{"compound": "atomic H adsorbed on Rh(111) precovered with 1.9 hfac per nm²", "system": "1.57 nm² cell, hfac: hexafluoroacetylacetonate", "method": "optB88-vdW//rev-vdW-DF2", "remark": "the same calculation in rev-vdW-DF2 missed its lab check on clean surfaces", "formation energy relative to H2(g) [eV]": -0.39}
{"compound": "the aqueous cleavage of the Ga-O bond of Ga(OH)F(H2O)-OGa(OH)2(H2O) (a cluster model of Ga2O3) by HF with H3O⁺", "system": "3 further explicit waters, etchant at 1 mol/L, its parts already together, a path on which the metal first binds the new group", "method": "ωB97M-V/SMD//B3LYP-D4", "remark": "this method missed its lab check; the metal has fewer neighbors than in many solids, so may react far more easily than its film; the metal may hold too few waters; ωB97M-V's barriers on metals are below measured ones; forms with a further bridge, which can be much lower, were left out", "effective activation Gibbs energy at 25 °C (maximum rise above the lowest preceding minimum, reactants included) [kJ mol⁻¹]": 37.3, "log10 of the Eyring rate constant per bond (s⁻¹) at 25 °C and 1 M preassociated etchant": 6.3}
{"compound": "wurtzite GaN", "space_group": "No. 186", "system": "pair made of a manganese dopant on a gallium site and a boron dopant on a gallium site, charge +1, spin 3/2, about C1 symmetry, nucleus: Ga with 4 N at 1.93 to 2.00 Å, 3.25 Å from the atom with the most spin", "method": "HSE06", "remark": "the isotropic part lacks core polarization", "smallest-magnitude principal value of the ⁶⁹Ga hyperfine tensor [MHz]": 24.0, "⁶⁹Ga principal hyperfine coupling constant (second largest in magnitude) [MHz]": 24.2, "⁶⁹Ga A-tensor eigenvalue of largest magnitude [MHz]": 28.5}
{"compound": "hydroxylated monoclinic HfO2(001) surface (7.6 bridging OH/nm²)", "system": "S atom (bonded to H and C, and to Hf of the surface; accepting an H bond from O) of intact adsorbed EtSH, at a coverage of 0.95/nm²", "method": "r2SCAN ΔSCF on r2SCAN+rVV10 geometries", "remark": "not checked against measurements", "binding-energy shift ΔEb of the S 2p3/2 photoelectron peak from that of S bound to H and C in gas-phase EtSH [eV]": -0.17, "initial-state part of the S 2p3/2 shift (relative to S bonded to H and C in gaseous EtSH) [eV]": 1.31, "final-state (screening) part of the S 2p3/2 shift (relative to S bonded to H and C in gaseous EtSH) [eV]": -1.48}
{"compound": "H-terminated (111) face of diamond, one H on every top C atom", "system": "ordered monolayer of the alkyne C14H26 (C-H* + R-C≡CH → C-CH=CHR*, R = dodecyl), 3.65 molecules/nm², 1 per cell", "method": "rev-vdW-DF2", "remark": "this kind of calculation missed its lab check", "coating thickness t (highest atom of the surface before coating to highest atom of the monolayer, H ignored) [Å]": 12.6}
{"compound": "amorphous InZnO_x (In/Zn = 2/1)", "system": "O atom (bonded to 1 In and 2 Zn; 1.96 Å from the defect) at interstitial H (charge -1; as a hydroxyl; nearest metals Zn at 2.5 Å, In at 2.5 Å, Zn at 2.5 Å, In at 2.9 Å and Zn at 3.1 Å)", "method": "r²SCAN", "remark": "such values missed their lab check; a learned potential made the glass; it may ionize in a larger cell; metals trap two of the electrons, and in HSE06 such forms are almost never as stable as charge +1", "¹⁷O quadrupolar coupling constant C_Q [MHz]": 4.27, "quadrupolar asymmetry parameter ηQ": 0.67}
{"compound": "α-Al2O3", "space_group": "No. 167", "system": "pair made of a hydrogen interstitial and a zirconium dopant on an aluminum site, charge -2, spin 1, about C3 symmetry, nucleus: Al with 6 O at 1.81 to 1.99 Å, 3.64 Å from the atom with the most spin, mean of 3 alike", "method": "DD-PBE0 on HSE06 geometries", "²⁷Al quadrupolar coupling constant [MHz]": -4.95, "Voronoi spin population of the atom [electrons]": 0.003}
{"compound": "otherwise H-passivated (110) surface of Si", "system": "loss peak (mostly the Si-H stretch of SiH bonded to three Si) in the infrared difference spectrum (after less before, reacting groups only, field normal to the surface, 20 cm-1 line width) of the step Ge2H6(g) → GeH3* + GeH3* (at two bonded surface atoms (bare Si and bare Ge)), cell covering 1.3 square nanometres", "method": "r2SCAN+rVV10", "remark": "not checked against measurements; the product may have lower forms", "lost infrared intensity, normalised to one cell and quoted for a single line of matching height [km/mol]": 18}
{"compound": "amorphous InGaZnO4 (a-InGaZnO4)", "system": "O atom (bonded to 1 In, 2 Ga and 1 Zn; 2.75 Å from the defect) at an O vacancy with one H 2.6 Å away (charge -1; as H on metal; the missing O was bonded to 1 In, 1 Ga and 1 Zn; the metals nearest to the vacant site are In at 1.5 Å, Ga at 1.6 Å, Ga at 2.6 Å, Ga at 3.5 Å and Ga at 3.6 Å)", "method": "r²SCAN", "remark": "not checked against measurements; a learned potential made the glass; the structure isn't a minimum in HSE06; metals trap two of the electrons, and in HSE06 such forms are almost never as stable as charge +1; without the cell's charged background, about 0.2 eV higher per unit of positive charge; with the core hole its sign may differ", "initial-state oxygen 1s core-electron binding energy minus its mean value in the film without defects [eV]": 0.08, "change in the atom's initial-state O 1s binding energy on introducing the defect [eV]": -0.15}
{"compound": "dissociative ionization of gaseous Sb(NCO)3 to Sb(NCO)2⁺ + NCO + 2e⁻ by electron impact", "method": "r2SCAN-D4//ωB97X-D3(BJ)", "remark": "not checked against measurements", "thermochemical threshold Eth(0 K) [eV]": 11.25}
{"compound": "tantalum aluminum carbide Ta2AlC", "space_group": "No. 194", "system": "vacancy-mediated cadmium diffusion, replacing aluminum, with an aluminum-site vacancy as its partner", "method": "PBEsol on r2SCAN geometries", "remark": "not checked against measurements", "binding energy of the solute–vacancy pair (positive values mean binding) [eV]": -0.03}
{"compound": "the reaction Ni(tmeda)Cl2* → NiCl2* + tmeda* on Ni/Si-terminated NiSi(111) precovered with 2.6 N(CH3)2 per nm²", "system": "1.54 nm² cell, tmeda: tetramethylethylenediamine", "method": "r2SCAN+rVV10//rev-vdW-DF2", "remark": "the same calculation in rev-vdW-DF2 missed its lab check on clean surfaces' barriers; an adsorbed state may be short-lived; the path may rise further; only an estimate, as no saddle converged; may be bound too weakly, as this method favours another spin; the top lies below the separated reactants or products", "activation energy from the adsorbed reactant [eV]": -0.33}
{"compound": "non-crystalline In–Ga–Zn oxide with [In]:[Ga]:[Zn] = 1:1:4", "system": "O atom (of a hydroxyl; neighbours Zn at 2.03 Å (which has 5 O), Zn at 2.06 Å (4 O), In at 2.33 Å (6 O); H at 0.997 Å; 1.0 Å from the defect) at interstitial H (charge +1; as a hydroxyl; nearest metals Zn at 2.4 Å, In at 2.5 Å, Zn at 2.5 Å, In at 2.6 Å and Zn at 2.7 Å)", "method": "LAK with a full core hole on r2SCAN geometries", "remark": "such values missed their lab check; a learned potential made the glass; includes a lasting rearrangement of the glass", "O K-edge XAS onset shift vs. the same atom in the defect-free structure [eV]": 1.96, "defect-induced shift of the same atom's O K-edge absorption centroid [eV]": 0.77}
{"compound": "anatase TiO2", "space_group": "No. 141", "system": "sulfur–vacancy pair moving on the oxygen sublattice, path: the lowest for long-range travel, charge +2", "method": "PBEsol", "remark": "a rival form or path lies close; not checked against measurements", "migration volume ΔVm = ∂Em/∂P [Å3]": 3.5, "dE_m/dε for in-plane biaxial strain, (001) plane (ε > 0 in tension) [meV/%]": 41, "smallest signed change in migration barrier per unit tensile strain over all orientations, uniaxial stress along [100] [meV/%]": -39, "(∂Em/∂ε)_max over orientations, uniaxial stress along [100], tension positive [meV/%]": 73}
{"compound": "Ir(MeCp)(cod) adsorbed on Ir(100)", "system": "cod: 1,5-cyclooctadiene", "method": "RPBE//rev-vdW-DF2", "remark": "the same calculation in rev-vdW-DF2 missed its lab check", "adsorption energy, with more negative values meaning stronger binding [eV]": 0.10, "ΔEf (vs. Ir(s), CH4(g), H2(g)) [eV]": 16.95}
{"compound": "in-plane diffusion of the Ta vacancy within the (10-13) twin boundary in WC-type TaN", "method": "RPBE", "remark": "not checked against measurements", "Em along [1-210] [eV]": 2.13, "Em along [30-3-2] [eV]": 3.03, "migration barrier along the easiest direction, referenced to bulk [eV]": 0.41, "migration barrier in the easiest direction minus the bulk's, plus the segregation energy [eV]": -0.64}
{"compound": "single H atom inserted into amorphous Ta4N", "system": "one cell, deepest site, neighbors: Ta (1.96 Å), Ta (2.00 Å), Ta (2.05 Å), Ta (2.06 Å), ZPE excluded", "method": "r²SCAN", "remark": "not checked against measurements; a learned potential made the glass", "energy of solution per solute atom at the most favorable site with respect to gas-phase H2 [eV]": -0.61}
{"compound": "amorphous In-Ga oxide (In:Ga = 1:5)", "system": "O atom (bonded to 1 In and 2 Ga; 2.92 Å from the defect) at an O vacancy with one H 4.1 Å away (charge +1; as H on metal; the missing O was bonded to 3 Ga; the metals nearest to the vacant site are Ga at 2.2 Å, Ga at 2.6 Å, Ga at 2.9 Å, Ga at 3.1 Å and Ga at 3.1 Å)", "method": "LAK on r2SCAN geometries", "remark": "such values missed their lab check; a learned potential made the glass", "¹⁷O quadrupolar coupling constant C_Q [MHz]": 5.28}
{"compound": "non-crystalline In–Ga–Zn oxide with [In]:[Ga]:[Zn] = 1:3:2", "system": "O atom (bonded to 2 In, 1 Ga and 1 Zn; 3.12 Å from the defect) at interstitial H (charge -1; as H on metal; nearest metals Zn at 1.8 Å, In at 2.0 Å, Zn at 2.0 Å, Ga at 3.1 Å and Zn at 3.6 Å)", "method": "r²SCAN", "remark": "not checked against measurements; a learned potential made the glass; usually not the lowest form at this charge; includes a lasting rearrangement of the glass; without the cell's charged background, about 0.2 eV higher per unit of positive charge; with the core hole its sign may differ", "initial-state oxygen 1s core-electron binding energy minus its mean value in the film without defects [eV]": 0.25, "change in the atom's initial-state O 1s binding energy on introducing the defect [eV]": 0.03}
{"compound": "rutile GeO2 (P42/mnm) with Ce on 4.17% of the Ge sites (1.5×10²¹ cm⁻³)", "system": "periodic array of neutral dopants, at the undoped r2SCAN lattice, site symmetry mmm, no spin-orbit coupling", "method": "LAK on r2SCAN geometries", "remark": "not checked against measurements; another form is close in energy, and other methods may prefer it", "doped-to-undoped conduction band velocity ratio at the filling level for one electron per dopant, corrected for supercell band folding": 0.90, "unfolded conduction-band spectral weight at the Fermi level expected for one electron per dopant [%]": 81, "Ce-projected weight of the conduction band at the EF expected for one electron per dopant [%]": 4.2, "contribution of the replaced host atom to the conduction band before doping, at the Fermi level for one electron per dopant [%]": 2.4}
{"compound": "sphalerite ZnSe", "system": "fluorine interstitial, lowest-energy state along the hop path", "method": "r²SCAN", "remark": "not checked against measurements", "ΔV_rel (q = -1, EF = EV) [Å3]": 5.1, "relaxation volume ΔV_rel of the -1 charge state, Fermi energy at the conduction band edge [Å3]": -5.4}
{"compound": "non-crystalline In–Ga–Zn oxide with [In]:[Ga]:[Zn] = 1:2:1", "system": "O atom (bonded to 1 In, 1 Ga and 1 Zn; to 2 In and 1 Ga without the defect; 2.75 Å from the defect) at an O vacancy with two H 2.2 and 4.7 Å away (charge +2; as one H on metal and a hydroxyl; the missing O was bonded to 2 In, 1 Ga and 1 Zn; the metals nearest to the vacant site are Zn at 2.0 Å, Ga at 2.1 Å, In at 2.5 Å, In at 2.9 Å and Ga at 3.2 Å)", "method": "HSE06 on r2SCAN geometries", "remark": "such values missed their lab check; a learned potential made the glass", "¹⁷O quadrupolar coupling constant C_Q [MHz]": 3.69}
{"compound": "alpha-quartz SiO2", "space_group": "P3221", "system": "interstitial B, net spin 1 μB at charge +2 and 0 μB at charge +1, in a metastable form at charge +1", "method": "DD-r2SCAN", "remark": "one charge is never the lowest (negative U)", "generalised configuration coordinate offset ΔQ between the +2 and +1 charge states [amu^½ Å]": 6.88, "largest atom displacement on changing charge state, +2/+1 [Å]": 0.74}
{"compound": "Rh interstitial defect in hydrogenated a-C with 36 at.% H", "system": "q = +1 e, Fermi level in mid-gap, arithmetic mean over the global-minimum sites of the cells", "method": "r2SCAN+rVV10 on r2SCAN geometries", "remark": "not checked against measurements; the glass is a bond-switching model; the glass settled further in some cells", "solution energy relative to bulk Rh [eV]": 2.65, "incorporation energy relative to an isolated Rh atom [eV]": -3.14}
{"compound": "3C-SiC", "system": "carbon monovacancy, total magnetic moment 1 μB for q = +1 and 0 μB for q = 0", "method": "HSE06", "generalised configuration coordinate offset ΔQ between the +1 and 0 charge states [amu^½ Å]": 1.90, "largest atom displacement on changing charge state, +1/0 [Å]": 0.16}
{"compound": "molybdenum silicide Mo3Si", "space_group": "No. 223", "system": "argon trapped by the silicon vacancy", "method": "RPBE on rescaled r2SCAN geometries", "remark": "not checked against measurements; the small cell strains the interstitial, raising its energy", "log₁₀ cv for 50% Ar trapping at 100 °C (cv in vacancies per host atom)": -87.5, "log₁₀ cv for 50% Ar trapping at 400 °C (cv in vacancies per host atom)": -49.1, "log₁₀ cv for 50% Ar trapping at 800 °C (cv in vacancies per host atom)": -31.3}
{"compound": "Os", "space_group": "No. 194", "system": "Na in solid solution", "method": "RPBE on r2SCAN geometries", "remark": "the same calculation in r2SCAN missed its lab check on differences between solutes", "Q_vac (equilibrium, from the most stable site) [eV]": 5.41}
{"compound": "non-crystalline In–Ga–Zn oxide with [In]:[Ga]:[Zn] = 10:1:1", "system": "Zn atom (neighbours O at 2.09, 2.11, 2.13, 2.17 and 2.40 Å; H at 1.78 Å; nearest metal Zn at 2.78 Å; 1.78 Å from the defect) at interstitial H (charge -1; as H on metal; nearest metals Zn at 1.8 Å, In at 1.9 Å, In at 2.9 Å, In at 3.3 Å and In at 3.4 Å)", "method": "HSE06 ΔSCF on r2SCAN geometries", "remark": "not checked against measurements; a learned potential made the glass; the structure isn't a minimum in HSE06; usually not the lowest form at this charge; without the cell's charged background, about 0.2 eV higher per unit of positive charge", "Zn 2p binding energy relative to the average for zinc in the defect-free film [eV]": -0.27}
{"compound": "fluorine-terminated m-ZrO2(-111) with a F surface density of 18.0 nm⁻²", "system": "ligand transfer F* + SiCl(CH3)3 → Cl* + SiF(CH3)3, which hands Cl to a top Zr atom (originally bonded to 5 F and 3 O), simulation cell with a 1.33 nm² cross-section parallel to the surface", "method": "r2SCAN+rVV10", "remark": "the starting site has a lower form; the surface is metastable, as it has a lower form", "r(Cl-Zr) at the TS, bond formed [Å]": 2.63, "r(Si-F) at the TS, bond formed [Å]": 1.94, "silicon-chlorine distance in the transition-state geometry, for the bond that breaks [Å]": 2.57, "fluorine-zirconium distance in the transition-state geometry, for the bond that breaks [Å]": 2.06, "ω_imag at the TS, lower bound on its absolute value [1/cm]": 151}
{"compound": "non-crystalline In–Ga–Zn oxide with [In]:[Ga]:[Zn] = 1:3:6", "system": "O atom (bonded to 2 Ga and 1 Zn at 1.83 to 1.95 Å), defect-free, melt-quenched sample 5", "method": "r²SCAN", "remark": "such values missed their lab check; a learned potential made the glass", "¹⁷O quadrupolar coupling constant C_Q [MHz]": 5.12, "quadrupolar asymmetry parameter ηQ": 0.85}
{"compound": "non-crystalline In–Ga–Zn oxide with [In]:[Ga]:[Zn] = 2:3:1", "system": "O atom (bonded to 1 In and 2 Ga at 1.93 to 2.17 Å), defect-free, melt-quenched sample 4", "method": "HSE06 on r2SCAN geometries", "remark": "such values missed their lab check; a learned potential made the glass", "¹⁷O quadrupolar coupling constant C_Q [MHz]": 2.12}
{"compound": "diffusion of the pair of substitutional Ru and a vacancy on Al sites along the Σ5 (210)[001] symmetric tilt grain boundary in L12 Al3Sc", "method": "PBEsol", "remark": "not checked against measurements", "point-defect segregation energy from bulk Al3Sc (negative if exothermic) [eV]": -2.08}